{"formula": "La9Al3O2", "sg": "P-3m1", "case": "N substituting for O, 1 in 4", "xc": "DFT-r2SCAN", "electronic DOS in a window of about ±0.4 eV centered on the Fermi energy [states/eV per atom]": 0.842}
{"formula": "HfZrCoSi2", "sg": "#12", "case": "neutral Co antisite on the Hf site, 30-atom supercell", "xc": "HISS", "remark": "doubtful: the cells may be in different spin or electronic states, so their differences needn't come from the stated change", "electronic DOS in a window of about ±0.4 eV centered on the Fermi energy [states/eV per atom]": 0.268}
{"formula": "Nb12TaMo3", "sg": "#38", "xc": "SG4", "electronic DOS in a window of about ±0.4 eV centered on the Fermi energy [states/eV per atom]": 1.148, "mixing energy relative to Nb3Mo and Nb3Ta in the I4/mmm structure [meV atom⁻¹]": -0.674}
{"formula": "TiAl2", "sg": "#65", "xc": "DFT-r2SCAN", "electronic DOS in a window of about ±0.4 eV centered on the Fermi energy [states/eV per atom]": 0.447}
{"formula": "ordered MoSe1.5Te0.5", "sg": "#2", "xc": "rVV10", "electronic DOS in a window of about ±0.4 eV centered on the Fermi energy [states/eV per atom]": 0.350}
{"formula": "CrPt2Ni", "sg": "#119", "xc": "AM05", "electronic DOS in a window of about ±0.4 eV centered on the Fermi energy [states/eV per atom]": 1.230, "maximum spin magnetic moment on a single atom [μB]": 2.230}
{"formula": "Hf5FeSb2", "sg": "#15", "case": "Mo on the Fe site, site fraction 1/4", "xc": "DFT (LDA)", "electronic DOS in a window of about ±0.4 eV centered on the Fermi energy [states/eV per atom]": 0.948}
{"formula": "YCo2Si2", "sg": "#139", "case": "Ge on the Si site, x_Ge = 25%", "xc": "DFT-r2SCAN", "electronic DOS in a window of about ±0.4 eV centered on the Fermi energy [states/eV per atom]": 0.555}
{"formula": "Hf3Rh2CuGaAl2", "sg": "#8", "case": "neutral Hf vacancy (site 2 of 2), 27-atom supercell", "xc": "M06-SX", "electronic DOS in a window of about ±0.4 eV centered on the Fermi energy [states/eV per atom]": 0.301}
{"formula": "As3Se2", "sg": "#166", "case": "Pb on the As site (3-fold site), site fraction 1/21", "xc": "rVV10", "electronic DOS in a window of about ±0.4 eV centered on the Fermi energy [states/eV per atom]": 0.325}
{"formula": "BaSr3Au2O", "sg": "#71", "xc": "DFT-r2SCAN", "electronic DOS in a window of about ±0.4 eV centered on the Fermi energy [states/eV per atom]": 0.556}
{"formula": "Mg4ZnNi3O8", "sg": "P-6m2", "xc": "DFT-PBEsol", "electronic DOS in a window of about ±0.4 eV centered on the Fermi energy [states/eV per atom]": 0.462, "near-E_F spin polarization [%]": -19.93, "maximum spin magnetic moment on a single atom [μB]": 0.606}
{"formula": "ThBrCl", "sg": "#11", "case": "Se on the Br site, site fraction 1/8", "xc": "optB86b-vdW", "electronic DOS in a window of about ±0.4 eV centered on the Fermi energy [states/eV per atom]": 0.492}
{"formula": "K3Pt2O4", "sg": "#63", "case": "neutral Pt vacancy (site 2 of 2), 36-atom supercell", "xc": "r²SCAN+SOC", "remark": "doubtful: the average over energy may be far from the value at the Fermi level itself, and can even change the other way", "electronic DOS in a window of about ±0.4 eV centered on the Fermi energy [states/eV per atom]": 0.491}
{"formula": "SrAu3Zn2", "sg": "#191", "xc": "r²SCAN+SOC", "electronic DOS in a window of about ±0.4 eV centered on the Fermi energy [states/eV per atom]": 0.384}
{"formula": "Hf2Zr5C3N4", "sg": "#8", "xc": "r²SCAN+D3(BJ)+SOC", "electronic DOS in a window of about ±0.4 eV centered on the Fermi energy [states/eV per atom]": 0.219}
{"formula": "CaPdIn4", "sg": "P21/m", "case": "neutral In vacancy (next to 3 Ca, 6 In and 3 Pd), 24-atom cell", "xc": "r²SCAN+SOC", "electronic DOS in a window of about ±0.4 eV centered on the Fermi energy [states/eV per atom]": 0.411}
{"formula": "Mg6ZnGa", "sg": "#139", "case": "Tl on the Ga site, site fraction 1/5", "xc": "DFT-r2SCAN", "remark": "doubtful", "electronic DOS in a window of about ±0.4 eV centered on the Fermi energy [states/eV per atom]": 0.350}
{"formula": "Cr2Ti3CN4", "sg": "R3m", "case": "Sn substituting for Ti (site 3 of 3), 1 in 12", "xc": "r²SCAN+rVV10", "electronic DOS in a window of about ±0.4 eV centered on the Fermi energy [states/eV per atom]": 0.287, "near-E_F spin polarization [%]": -6.11, "cell spin magnetic moment [μB]": 20.14, "maximum spin magnetic moment on a single atom [μB]": 2.485}
{"formula": "Ca2Pt4NiGe3", "sg": "#115", "xc": "DFT (LDA)", "electronic DOS in a window of about ±0.4 eV centered on the Fermi energy [states/eV per atom]": 0.624}
{"formula": "1T-VS2", "sg": "P-3m1", "xc": "r²SCAN+D3(BJ)", "electronic DOS in a window of about ±0.4 eV centered on the Fermi energy [states/eV per atom]": 0.547, "near-E_F spin polarization [%]": 68.36, "maximum spin magnetic moment on a single atom [μB]": 1.086}
{"formula": "MnCoB2", "sg": "#26", "case": "Cr on the Mn site, x_Cr = 25%", "xc": "DFT (LDA)", "electronic DOS in a window of about ±0.4 eV centered on the Fermi energy [states/eV per atom]": 0.969, "cell spin magnetic moment [μB]": 0.001, "maximum spin magnetic moment on a single atom [μB]": 0.000}
{"formula": "Y8As3Te4Se", "sg": "R-3m", "xc": "DFT-HSE06", "electronic DOS in a window of about ±0.4 eV centered on the Fermi energy [states/eV per atom]": 0.334}
{"formula": "Ca8As5Se", "sg": "#82", "case": "neutral C interstitial, 28-atom supercell", "xc": "DFT-PBEsol", "electronic DOS in a window of about ±0.4 eV centered on the Fermi energy [states/eV per atom]": 0.221}
{"formula": "FeCo7Pt8", "sg": "#12", "case": "Pd on the Pt site (site 4 of 4), site fraction 1/24", "xc": "DFT-r2SCAN", "electronic DOS in a window of about ±0.4 eV centered on the Fermi energy [states/eV per atom]": 0.759, "near-E_F spin polarization [%]": -58.24, "cell spin magnetic moment [μB]": 61.06, "maximum spin magnetic moment on a single atom [μB]": 3.287}
{"formula": "RuPt2CuAl2", "sg": "#115", "case": "neutral Al self-interstitial, 24-atom supercell", "xc": "DFT-PBEsol", "electronic DOS in a window of about ±0.4 eV centered on the Fermi energy [states/eV per atom]": 0.640}
{"formula": "ScZrCoGe2", "sg": "#12", "case": "neutral Co antisite on the Sc site, 30-atom supercell", "xc": "r²SCAN+rVV10", "electronic DOS in a window of about ±0.4 eV centered on the Fermi energy [states/eV per atom]": 0.568, "near-E_F spin polarization [%]": -3.69, "cell spin magnetic moment [μB]": 6.147, "maximum spin magnetic moment on a single atom [μB]": 1.901}
{"formula": "SrCo3Ge2", "sg": "#191", "case": "Al on the Ge site, site fraction 1/12", "xc": "DFT (LDA)", "electronic DOS in a window of about ±0.4 eV centered on the Fermi energy [states/eV per atom]": 1.098}
{"formula": "Ta3Sn", "sg": "#223", "case": "Mn on the Sn site, site fraction 1/8", "xc": "DFT-HSE06", "electronic DOS in a window of about ±0.4 eV centered on the Fermi energy [states/eV per atom]": 0.743}
{"formula": "LaPd4Al", "sg": "#65", "case": "Hf on the La site, site fraction 1/6", "xc": "DFT-r2SCAN", "electronic DOS in a window of about ±0.4 eV centered on the Fermi energy [states/eV per atom]": 0.383}
{"formula": "KAg3Cl6", "sg": "#65", "xc": "DFT-r2SCAN", "electronic DOS in a window of about ±0.4 eV centered on the Fermi energy [states/eV per atom]": 0.363}
{"formula": "Ti5Ta3C4", "sg": "#8", "case": "Si on the C site (next to 2 Ta and 4 Ti), site fraction 1/8", "xc": "r²SCAN+SOC", "electronic DOS in a window of about ±0.4 eV centered on the Fermi energy [states/eV per atom]": 0.610}